Compound  Case  Method  Remark  net Bader charge of the chlorine atom in the ground state [e]  QTAIM charge of Cl in the presence of the core hole, including the hole's charge [e]  Gain in QTAIM electron population of the adsorbate due to the core hole (exaggerates the charge transfer)  Range (max − min) of Cl 2p3/2 shifts over like atoms in the initial-state approximation [eV]
am-HfO₂ with a surface OH concentration of 6.7 per nm²  Cl atom (bonded to Ge; accepting an H bond from O; one of 3 alike) of intact adsorbed GeCl4, surface coverage 0.84 nm⁻²  r2SCAN on r2SCAN+rVV10 geometries  one small patch, and a learned potential made the glass; at best metastable, as a reacted form is lower  -0.58  0.07  0.16  0.14